Calculated properties

[r²SCAN+rVV10] NiCl2(10-14) with one added NiCl2 unit, added Ni atom (originally bonded to 4 Cl) carrying 2 CO, 1.44 nm² cell: Bader charge of the Ni atom = 0.89 e, total Bader charge of the ligands = 0.10 e, outward displacement of the Ni atom = 0.73 Å, length of the Ni atom's shortest bond to the surface = 2.20 Å, number of the Ni atom's remaining bonds to the surface = 3
[r2SCAN] O vacancy in amorphous In–Zn–O with a cation ratio In:Zn of 1:3, 153-atom supercell, sample 7 (remark: a learned potential made the glass; not checked against measurements; corrected for the glass's own relaxation): long-range migration barrier from the deepest site (charge +2) = 1.18 eV
[r2SCAN] niobium-doped SnO₂ (P42/mnm) with [Nb_Sn] = 5.7×10²⁰ cm⁻³ (2.08% of that sublattice), without spin-orbit coupling, periodic arrangement of neutral dopant atoms, undoped bulk r2SCAN cell dimensions (remark: not checked against measurements; dopant states pin the Fermi level, so the carrier count is an estimate): mean energy of the second-lowest Nb d level in the conduction band (above the valence band edge) = 2.71 eV, bottom of the second-lowest Nb d level in the conduction band (above the valence band edge) = 2.68 eV, top of the second-lowest Nb d level in the conduction band (above the valence band edge) = 2.72 eV, filling of the second-lowest Nb d level in the conduction band = 1 %, share on Nb of the second-lowest Nb d level in the conduction band = 70 %
[r2SCAN] a-In–Ga–Zn–O with cation ratio In:Ga:Zn = 1:3:2, O atom (bonded to 1 In, 1 Ga and 2 Zn; 2.01 Å from the defect) at interstitial H (charge +1; as a hydroxyl; nearest metals Zn at 2.4 Å, Zn at 2.5 Å, In at 2.6 Å, Ga at 2.6 Å and In at 2.7 Å) (remark: not checked against measurements; a learned potential made the glass; without the cell's charged background, about 0.2 eV higher per unit of positive charge; with the core hole its sign may differ): initial-state O 1s binding-energy shift (relative to its element's mean in the defect-free film) = -0.43 eV, initial-state O 1s binding-energy shift (relative to the same atom without the defect) = 0.00 eV